C38H40Cl6N6O2S2 in P-1, at 1 GPa by HSE06+D3(BJ) (remark: doubtful) -> average electron effective mass 1.00 m0
RbAuCl4 in P2_1/c by DFT (LDA) -> average electron effective mass 0.74 m0
C6H7N3O3 in P2_1/c, (001) in-plane biaxial strain of +0.8% by N12 (remark: doubtful) -> average electron effective mass 5.26 m0
Cs5AuCl4 in C2/m by revTPSS (remark: doubtful) -> average electron effective mass 1.47 m0
Pb2GeBr6 in R-3m by r2SCAN+rVV10 -> average electron effective mass 0.50 m0
SrPbW2Se8 in I-4 by r2SCAN+rVV10 (remark: doubtful) -> average electron effective mass 1.62 m0
In3Al3As4P2 in Cm by DFT-PBEsol -> average electron effective mass 0.09 m0
Ba2PbSn2O7 in I4/mmm, under an applied pressure of 10 GPa by DFT-r2SCAN -> average electron effective mass 0.58 m0
ordered Sb2SSe1.5Te0.5 in Pm by DFT (LDA) (remark: doubtful: the gap is so narrow that the bands may be inverted) -> average electron effective mass 0.18 m0
C48H20Cl4 in P-1 by OFR2 -> average electron effective mass 6.14 m0
Mg3CdZn2Se6 in Cm, using the Mg3CdZn2S6 cell parameters by DFT-PBEsol -> average electron effective mass 0.16 m0
Mg4Zn3O7 in R3m, (11-20) in-plane biaxial strain of -4.5% by DFT-PBEsol -> average electron effective mass 0.35 m0
Al2Se3S2 in Cm, uniaxial strain ∥ [010]: -1% by DFT-PBEsol -> average electron effective mass 0.60 m0
C10H10F6IN2P in C2/m, (100) in-plane biaxial strain of -1.5% by rVV10 (remark: doubtful) -> average electron effective mass 2.61 m0
NaAuO2 in Cmcm by AM05 -> average electron effective mass 0.79 m0
Sc3BiO7 in Cmcm, using the Y3BiO7 cell parameters by DFT-r2SCAN -> average electron effective mass 0.70 m0
Ge2H4O2SSe in Pc, at 2 GPa by r2SCAN+D3(BJ)-ATM -> average electron effective mass 0.80 m0
PbMoO4 in I4_1/a, under an applied pressure of 16 GPa by DFT-HSE06 -> average electron effective mass 0.88 m0
NaCd2GaO4 in I-42m by DFT-HSE06 -> average electron effective mass 0.27 m0
chalcopyrite ZnSiP2 in I-42d, (001) in-plane biaxial strain of +1.6% by DFT-PBEsol -> average electron effective mass 0.36 m0; vs lab value: unstrained ZnSiP2 (I-42d): electron mass = 0.4 m_e (single crystal)
ZrTeClI in R3m by HISS -> average electron effective mass 1.08 m0
YbI2 in Pnma, using the EuI2 cell parameters by DFT-r2SCAN -> average electron effective mass 0.52 m0
ZnN6 in C2, (001) in-plane biaxial strain of -1% by optPBE-vdW (remark: doubtful) -> average electron effective mass 1.74 m0
Na2LaReN4 in I-4 by mBJ -> average electron effective mass 1.31 m0